Computed values

formula; symmetry; case; functional; remark; result
SiF2I(ads) → SiF2(ads) + I(ads) on Si-terminated Mo3Si(110); -; -; rev-vdW-DF2; not checked against measurements; ΔrE for separately adsorbed species 0.20 eV
layer of atomic H on the Cu(111) surface; -; 15.8 H/nm²; rev-vdW-DF2; this method missed its lab check on pure metals; mean adsorption energy per H atom (H taken from gaseous ½ H2, negative if exothermic) -0.13 eV
t-phase ZrO2 (space group P42/nmc) with 6.25 cation% Ge; -; epitaxial constraint: polar phase (111), biaxial strain +1%, orientation of lowest energy for this phase, 1 SQS, Zr30Ge2O64; DFT-PBEsol; the same calculation in r2SCAN+rVV10 missed its lab check; relative energy with respect to the ferroelectric Pca2_1 film -11.2 meV per formula unit
surface-bound CH3C(O)CHC(CH2)O on PtSi (011) in the b < a < c axis setting, Si-terminated; -; -; RPBE//rev-vdW-DF2; the same calculation in rev-vdW-DF2 missed its lab check; formation energy referenced to gas-phase CH4, H2O and H2 5.56 eV
a-TiO2 with a surface OH coverage of 4.1 per nm²; -; reaction O-H* + HfCpCl3 → O-HfCl3* + CpH (HfCpCl3 = trichloro(cyclopentadienyl)hafnium), in-plane cell area 1.46 nm²; optB88-vdW//r²SCAN+rVV10; "not checked against measurements; one patch of a glass that a learned potential made"; "reaction energy from the separated reactants to the adsorbed products -1.22 eV; net reaction energy with reactants and products at infinite separation -0.61 eV; product desorption energy 0.60 eV"
Mo; Im-3m; solute W on the (110) surface, unreconstructed, with the step along [1-11], on the vicinal (5 4 -1) surface with terraces 11.5 Å wide, one W per 8.1 Å of step; RPBE on rescaled PBEsol geometries; not checked against measurements; "step binding energy (most stable step site vs. most stable terrace site, positive if the step is favored) 0.13 eV; change in step energy per unit length on moving W from the terrace to the step -15 meV/Å; base-10 logarithm of the occupation of the most favourable step site relative to the most favourable terrace site (dilute Boltzmann approximation, 25 °C) 2.1; base-10 logarithm of the occupation of the most favourable step site relative to the most favourable terrace site (dilute Boltzmann approximation, 200 °C) 1.3; base-10 logarithm of the occupation of the most favourable step site relative to the most favourable terrace site (dilute Boltzmann approximation, 400 °C) 0.9"
InGaZnO4 in a low-density amorphous state at 5.24 g/cm³; -; "O atom (neighbours Ga at 1.80 Å (which has 4 O), Zn at 1.91 Å (2 O), In at 2.12 Å (5 O); 3.22 Å from the defect) at an O vacancy (charge 0; the missing O was bonded to 2 In, 1 Ga and 1 Zn; nearest metals Ga at 1.6 Å, Zn at 1.7 Å, In at 2.5 Å, In at 3.2 Å and Ga at 3.8 Å)"; r²SCAN ΔSCF; "not checked against measurements; a learned potential made the glass"; O 1s core-level binding energy shift relative to the O average in the defect-free film -0.76 eV
surface-hydroxylated m-HfO2(-111) (2.3 OH_t and 2.3 OH_br per nm²); -; "O atom (in C12H27HfO3; bonded to C and Hf) of the adsorbed product of the step O-H* + Hf(OtBu)4 → O-Hf(OtBu)3* + tBuOH, surface concentration Γ = 0.76 nm⁻²"; r²SCAN on r²SCAN+rVV10 geometries; the product may have lower forms; "Bader charge on O in the ground state -1.23 e; Bader charge of O with the core hole (hole charge included) -0.72 e; extra electrons in the adsorbate's Bader volumes with the core hole relative to the ground state (overestimate of charge transfer) 0.19"
ruthenium monoaluminide; Pm-3m, cubic; free-standing 0.75 nm thick (100) film, 5 atomic layers, Al-terminated on both sides, ordered F adlayer of 5.6 atoms/nm² on the top surface; RPBE on rescaled r²SCAN geometries; -; DOS(EF) normalised by the number of atoms in the conductor 0.402 states/(eV atom)
β-trisilicon tetranitride; -; C substitutional on N, N site at Wyckoff 2c (C3 axis), q = 0, 1 unpaired e⁻, 1×10²⁰ defects/cm³; PBEsol (partly with r²SCAN force constants) + T-matrix and Boltzmann transport; "the same calculation in r2SCAN missed its lab check; leaves out scattering by the defect's spin or reorientation; this method makes the pure crystal's conductivity far too high"; "average inverse phonon lifetime due to defects at 2 THz 0.12 ns⁻¹; average inverse phonon lifetime due to defects at 3 THz 0.97 ns⁻¹; average inverse phonon lifetime due to defects at 4 THz 1.6 ns⁻¹; average inverse phonon lifetime due to defects at 6 THz 19 ns⁻¹; average inverse phonon lifetime due to defects at 8 THz 33 ns⁻¹; average inverse phonon lifetime due to defects at 12 THz 23 ns⁻¹"
Ca2Cu6P5; I4/mmm, tetragonal; DFT-r2SCAN optimised crystal structure; LAK + Boltzmann transport with a constant mean free path; the same calculation in r2SCAN missed its lab check; "apparent Hall density at T = 295 K based on the magnitude of the average RH 0.479 ×10²² cm⁻³; ratio of Hall mobility to mean free path (in nm) at 295 K 3.81 cm²/(V s)"
Si dangling bond backed by two C and one N near the nitrided SiO2/4H-SiC(11-20) interface; -; 0.6 Å into the 4H-SiC from interface 1, total charge 0, reaction: Si-H + NH3 → Si-NH2 + H2; DFT-r2SCAN; "one path at one site in one model; not checked against measurements"; "activation barrier in the forward direction 3.59 eV; activation energy of the reverse reaction 4.29 eV; energy change of the reaction (products minus reactants) -0.71 eV"